DFT results

Crystal; Symmetry; Case; Theory; Remark; Result
Sn; Pm-3n; -; DFT (LDA); doubtful: the k-mesh, or the interpolation on it, may be too coarse; electronic density of states near the Fermi level (within about 0.2 eV) 0.615 states/eV per atom
CeCuCd; P-62m; -; PBEsol+SOC; -; "electronic density of states near the Fermi level (within about 0.2 eV) 2.483 states/eV per atom; maximum spin magnetic moment on a single atom 0.045 μB"
Zr3ReAl3Si2; P-62m; +2% uniaxial strain along [0001]; DFT-PBEsol; -; "electronic density of states near the Fermi level (within about 0.2 eV) 0.553 states/eV per atom; strain energy 3.733 meV per atom; σ_uniaxial (tensile > 0) 3.645 GPa"
PbMoF6; I4/m; -; DFT-r2SCAN; -; "electronic density of states near the Fermi level (within about 0.2 eV) 0.746 states/eV per atom; spin polarization P close to the Fermi level 100 %; maximum spin magnetic moment on a single atom 1.738 μB; relative energy vs. the R-3m polymorph 5.90 meV per atom"
USiS; P4/nmm; +2.4% biaxial strain in the (001) plane, other dimensions held; LDA (VWN); -; "electronic density of states near the Fermi level (within about 0.2 eV) 1.793 states/eV per atom; spin polarization P close to the Fermi level 69.04 %; maximum spin magnetic moment on a single atom 1.500 μB"
Sc2Ti6N; Fm-3m; -; DFT-r2SCAN; -; electronic density of states near the Fermi level (within about 0.2 eV) 1.195 states/eV per atom
Sb2Ga2NAs3; P3m1; -; DFT (LDA); -; electronic density of states near the Fermi level (within about 0.2 eV) 0.208 states/eV per atom
HfMoS3Te; P3m1; -; rev-vdW-DF2; -; electronic density of states near the Fermi level (within about 0.2 eV) 0.449 states/eV per atom
Ta5Al; C2/m; P = 6 GPa; DFT-HSE06; -; electronic density of states near the Fermi level (within about 0.2 eV) 0.546 states/eV per atom
TaAu5; P4/mmm; +1.5% uniaxial strain along [100], other dimensions held; DFT-r2SCAN; -; "electronic density of states near the Fermi level (within about 0.2 eV) 0.422 states/eV per atom; strain energy 2.565 meV per atom; σ_uniaxial (tensile > 0) 3.142 GPa"
YbPd2; Fd-3m; -; r²SCAN-L; -; electronic density of states near the Fermi level (within about 0.2 eV) 0.572 states/eV per atom
CrNi3S4; P-43m; -; PBEsol+SOC; -; "electronic density of states near the Fermi level (within about 0.2 eV) 1.051 states/eV per atom; maximum spin magnetic moment on a single atom 0.147 μB; maximum on-site orbital magnetic moment (absolute value) 0.014 μB"
LuNi4Ga2Al; R-3m; -; DFT-HSE06; -; electronic density of states near the Fermi level (within about 0.2 eV) 0.335 states/eV per atom
CoIr3Ge2; P-6m2; P = 8 GPa; DFT-r2SCAN; -; electronic density of states near the Fermi level (within about 0.2 eV) 0.561 states/eV per atom
Cd2Sn2STe3; P4mm; lattice parameters set to Pb2Sn2STe3 values; v2-sregTM; -; electronic density of states near the Fermi level (within about 0.2 eV) 0.207 states/eV per atom
Ba2WTiO6; Fm-3m; -; r²SCAN+rVV10; -; electronic density of states near the Fermi level (within about 0.2 eV) 0.290 states/eV per atom
Ni3Pt2Ga; Cmmm; lattice parameters set to Ni3Cu2Ga values; DFT-r2SCAN; -; electronic density of states near the Fermi level (within about 0.2 eV) 0.769 states/eV per atom
VSe; P63/mmc; -2% biaxial strain in the (0001) plane; DFT-PBEsol; not the ground state; "electronic density of states near the Fermi level (within about 0.2 eV) 1.155 states/eV per atom; Fermi-surface average of vF 2.247 10⁵ m/s; spin polarization P close to the Fermi level 42.13 %; maximum spin magnetic moment on a single atom 1.696 μB; strain energy 3.151 meV per atom; average of the two in-plane principal stresses (tension taken as positive) -1.368 GPa"
Ge3Si6C; Imm2; on the lattice of Sn3Si6C; DFT-r2SCAN; -; electronic density of states near the Fermi level (within about 0.2 eV) 0.029 states/eV per atom
Pt2NiCu3; C2/m; -; PBEsol+SOC; -; electronic density of states near the Fermi level (within about 0.2 eV) 0.609 states/eV per atom
Zr5Se3S; Cm; -; DFT-r2SCAN; -; electronic density of states near the Fermi level (within about 0.2 eV) 0.625 states/eV per atom
Mg2Ge2Se3Te3; Cm; +2% biaxial strain in the (001) plane, other dimensions held; rev-vdW-DF2; -; "electronic density of states near the Fermi level (within about 0.2 eV) 0.127 states/eV per atom; strain energy 5.585 meV per atom; average of the two in-plane principal stresses (tension taken as positive) 1.636 GPa"
LaY2B6; R-3m; ε_biax = +1% in the (0001) plane; WC; -; electronic density of states near the Fermi level (within about 0.2 eV) 0.429 states/eV per atom
FeIrCuZn; F-43m; -; DFT-r2SCAN; doubtful: the average over energy may be far from the value at the Fermi level itself, and can even change the other way; electronic density of states near the Fermi level (within about 0.2 eV) 0.603 states/eV per atom